With binary-encounter-Bethe (BEB) theory on G0W0 levels//ωB97X-D3(BJ), we obtain for gaseous YCl3 (name: yttrium trichloride) (remark: not checked against measurements) a total electron-impact ionization cross section at 100 eV of 13.9 Å², a total electron-impact ionization cross section at 200 eV of 10.7 Å², a total electron-impact ionization cross section at 500 eV of 6.09 Å² and a total electron-impact ionization cross section at 1000 eV of 3.65 Å².

With r²SCAN on HSE06 geometries, we obtain for Tc_Ti in rutile TiO2 (charge +2, spin 1/2, about C2 symmetry, nucleus: Ti with 6 O at 1.93 to 2.07 Å, 3.63 Å from the atom with the most spin, mean of 4 alike) a net spin on the atom (in its Voronoi cell) of 0.009 electrons.